First-principles data

bare anatase TiO2(101), surface Ti atom (bonded to 5 O, and to Cl of the adsorbate; 0.8 Å below the adsorbate-free surface's top heavy atom; one of 2 alike) beside reacted SiHCl3 (split into Cl2HSi (on O and Ti) and Cl (on Ti)), coverage 0.86 per nm²
functional: r²SCAN on r²SCAN+rVV10 geometries
remark: other products may be lower
net Bader charge of the titanium atom in the ground state: 2.27 e
atoms-in-molecules (AIM) charge on Ti with the core vacancy present and its charge counted: 2.07 e